{"formula": "gas-phase dissociation ZnMe(NEt2) → ZnMe + NEt2", "xc": "B2GP-PLYP-D3(BJ)//ωB97X-D3(BJ)", "remark": "not checked against measurements", "bond dissociation energy at 0 K [eV]": 3.09}
{"formula": "gas-phase dissociation GeCl4(NHMe2) → GeCl3(NHMe2) + Cl", "xc": "r²SCAN-D4//ωB97X-D3(BJ)", "remark": "not checked against measurements", "bond dissociation energy at 0 K [eV]": 3.17}
{"formula": "gas-phase dissociation HfF4(NCMe) → HfF4 + MeCN", "case": "NCMe: acetonitrile", "xc": "PBE0-D3(BJ)//ωB97X-D3(BJ)", "remark": "not checked against measurements", "bond dissociation energy at 0 K [eV]": 0.78}
{"formula": "gas-phase dissociation CoMe(CO)3 → Co(CO)3 + CH3", "xc": "r²SCAN-D4//ωB97X-D3(BJ)", "remark": "not checked against measurements; the double hybrid and the other functionals disagree; a ground state's spin is unsure", "bond dissociation energy at 0 K [eV]": 1.68}
{"formula": "the gas-phase dissociation SiH2(SH) → SiH2 + SH", "xc": "r²SCAN-D4//ωB97X-D3(BJ)", "remark": "not checked against measurements", "bond dissociation energy at 0 K [eV]": 3.17}
{"formula": "gas-phase dissociation AlCl2(dmae) → AlCl2 + dmae", "case": "dmae: 2-dimethylaminoethoxo", "xc": "PBE0-D3(BJ)//ωB97X-D3(BJ)", "remark": "not checked against measurements", "bond dissociation energy at 0 K [eV]": 5.80}
{"formula": "gas-phase ZrCl4(AsH3) fragmentation yielding ZrCl4 and AsH3", "xc": "PBE0-D3(BJ)//ωB97X-D3(BJ)", "remark": "not checked against measurements", "bond dissociation energy at 0 K [eV]": 0.33}
{"formula": "O atom loss from gaseous TaO(OH)2 to form Ta(OH)2", "xc": "PBE0-D3(BJ)//ωB97X-D3(BJ)", "remark": "not checked against measurements; a ground state's spin is unsure", "bond dissociation energy at 0 K [eV]": 7.81}
{"formula": "gas-phase dissociation TeH(iPr) → TeH + iPr", "xc": "PBE0-D3(BJ)//ωB97X-D3(BJ)", "remark": "not checked against measurements", "bond dissociation energy at 0 K [eV]": 1.99}
{"formula": "the gas-phase dissociation SiFI3 → SiFI2 + I", "xc": "CCSD(T)//ωB97X-D3(BJ)", "remark": "not checked against measurements", "bond dissociation energy at 0 K [eV]": 2.94}
{"formula": "gas-phase dissociation PCl2(NHMe) → PCl(NHMe) + Cl", "xc": "r²SCAN-D4//ωB97X-D3(BJ)", "remark": "not checked against measurements", "bond dissociation energy at 0 K [eV]": 3.47}
{"formula": "the gas-phase dissociation Hf(O)H → HfO + H", "xc": "PBE0-D3(BJ)//ωB97X-D3(BJ)", "remark": "not checked against measurements", "bond dissociation energy at 0 K [eV]": 2.33}
{"formula": "gas-phase dissociation NbMe5 → NbMe4 + CH3", "xc": "PBE0-D3(BJ)//ωB97X-D3(BJ)", "remark": "not checked against measurements", "bond dissociation energy at 0 K [eV]": 1.85}
{"formula": "gas-phase dissociation InCl3(NHMe2) → InCl3 + HNMe2", "xc": "PBE0-D3(BJ)//ωB97X-D3(BJ)", "remark": "not checked against measurements", "bond dissociation energy at 0 K [eV]": 1.48}
{"formula": "the gas-phase dissociation CCl2Br → CClBr + Cl", "xc": "CCSD(T)//ωB97X-D3(BJ)", "remark": "not checked against measurements", "bond dissociation energy at 0 K [eV]": 2.80}
{"formula": "Br atom loss from gaseous HfClBr2 to form HfClBr", "xc": "B2GP-PLYP-D3(BJ)//ωB97X-D3(BJ)", "remark": "not checked against measurements", "bond dissociation energy at 0 K [eV]": 4.56}
{"formula": "Br atom loss from gaseous SiF2Br2 to form SiF2Br", "xc": "B2GP-PLYP-D3(BJ)//ωB97X-D3(BJ)", "remark": "not checked against measurements", "bond dissociation energy at 0 K [eV]": 4.02}
{"formula": "gas-phase Al(SH)3 fragmentation yielding Al(SH)2 and SH", "xc": "ωB97M-V//ωB97X-D3(BJ)", "remark": "not checked against measurements", "bond dissociation energy at 0 K [eV]": 4.02}
{"formula": "gas-phase dissociation SnMe2I → SnMeI + CH3", "xc": "ωB97M-V//ωB97X-D3(BJ)", "remark": "not checked against measurements", "bond dissociation energy at 0 K [eV]": 1.42}
{"formula": "gas-phase dissociation SnMe2(tBu) → SnMe2 + tBu", "xc": "PBE0-D3(BJ)//ωB97X-D3(BJ)", "remark": "not checked against measurements", "bond dissociation energy at 0 K [eV]": 1.23}
{"formula": "gas-phase dissociation SiMe3(NEt2) → SiMe3 + NEt2", "xc": "ωB97M-V//ωB97X-D3(BJ)", "remark": "not checked against measurements", "bond dissociation energy at 0 K [eV]": 4.11}
{"formula": "Br atom loss from gaseous CF2Br2 to form CF2Br", "xc": "PBE0-D3(BJ)//ωB97X-D3(BJ)", "remark": "not checked against measurements", "bond dissociation energy at 0 K [eV]": 2.66}
{"formula": "the gas-phase dissociation YBr → Y + Br", "xc": "B2GP-PLYP-D3(BJ)//ωB97X-D3(BJ)", "remark": "not checked against measurements; includes a large, rough spin-orbit shift; an atom's spin-orbit lowering may be too small", "bond dissociation energy at 0 K [eV]": 4.66}
{"formula": "gas-phase dissociation SiMe(NC4H8) → SiMe + NC4H8", "case": "ligand: pyrrolidino", "xc": "ωB97M-V//ωB97X-D3(BJ)", "remark": "not checked against measurements", "bond dissociation energy at 0 K [eV]": 4.03}
{"formula": "the gas-phase dissociation WCl2(OH) → WCl2 + OH", "xc": "B2GP-PLYP-D3(BJ)//ωB97X-D3(BJ)", "remark": "not checked against measurements; a ground state's spin is unsure", "bond dissociation energy at 0 K [eV]": 4.91}
{"formula": "the gas-phase dissociation Co(CO)(NO)(OH2) → Co(CO)(NO) + H2O", "xc": "B2GP-PLYP-D3(BJ)//ωB97X-D3(BJ)", "remark": "not checked against measurements", "bond dissociation energy at 0 K [eV]": 0.46}
{"formula": "the gas-phase dissociation IrOF2 → IrOF + F", "xc": "PBE0-D3(BJ)//ωB97X-D3(BJ)", "remark": "not checked against measurements", "bond dissociation energy at 0 K [eV]": 3.35}
{"formula": "Cl atom loss from gaseous TaCl4(OCH2CF3) to form TaCl3(OCH2CF3)", "xc": "PBE0-D3(BJ)//ωB97X-D3(BJ)", "remark": "not checked against measurements", "bond dissociation energy at 0 K [eV]": 3.87}
{"formula": "gas-phase dissociation Mo(PhEt) → Mo + PhEt", "case": "PhEt: ethylbenzene", "xc": "ωB97M-V//ωB97X-D3(BJ)", "remark": "not checked against measurements", "bond dissociation energy at 0 K [eV]": 1.23}
{"formula": "Cl atom loss from gaseous C2F5Cl to form C2F5", "case": "parent molecule: chloropentafluoroethane", "xc": "ωB97M-V//ωB97X-D3(BJ)", "remark": "not checked against measurements", "bond dissociation energy at 0 K [eV]": 3.66}
{"formula": "the gas-phase dissociation AlH3(C2H4) → AlH3 + C2H4", "xc": "r²SCAN-D4//ωB97X-D3(BJ)", "remark": "not checked against measurements", "bond dissociation energy at 0 K [eV]": 0.50}
{"formula": "the gas-phase dissociation BH2Et → BH2 + C2H5", "xc": "CCSD(T)//ωB97X-D3(BJ)", "remark": "not checked against measurements", "bond dissociation energy at 0 K [eV]": 4.33}